When SiC (4H, P63mc) is measured, the defect level below the conduction band is 0.18 eV (for Cr, acceptor). HSE06 predicts that Cr replacing C in 4H-SiC in No. 186 (2a (0, 0, 0.19)) (remark: further charges may be stable) has a transition level below conduction band (0/-1) of 0.23 eV. r2SCAN+rVV10 gives a substitutionally disordered alloy of Nb0.722Ta0.278S3 in No. 11 a volume of 19 Å³/atom.